Computed values

Y<sub>2</sub>Ge (space group Ima2, no. 46)
functional: r2SCAN meta-GGA
density: 5.31 g/cm³
energy above competing phases: 35 meV/atom
cohesive energy: 4.83 eV/atom
states at Fermi level: 0.54 per eV per atom

PdVSb<sub>2</sub> (space group P-3m1, no. 164)
functional: r2SCAN+rVV10
volume: 20.6 Å³ per atom

CrNb11N6 (space group Cm)
functional: r2SCAN meta-GGA
remark: the magnetic order is undecided
largest atomic moment: 2.09 μB
magnetisation: 0.00 T
size of the spin polarisation at Fermi level: 0.00 %
lead of parallel spins over the best other order: -2 meV per magnetic atom

TiWSn2 (space group P-3m1)
functional: r2SCAN meta-GGA
largest atomic moment: 1.36 μB
magnetisation: 0.04 T
size of the spin polarisation at Fermi level: 10 %